Simulation summary

Calculations on Li6HgO4 (P42/nmc) with PBE (remark: doubtful: the cell is unstable against strain in DFT) yield an elastic constant C11 of 113.0 GPa, an elastic constant C12 of 72.70 GPa, an elastic constant C13 of 41.01 GPa, an elastic constant C33 of 144.6 GPa and an elastic constant C44 of -8.45 GPa.

Calculations on the Ti-Mo compound TiMo$_3$ (R$\bar{3}$m) with MACE-MPA-0 (machine-learned potential) (remark: without LO-TO splitting) yield a highest zone-center phonon frequency of 260 cm-1.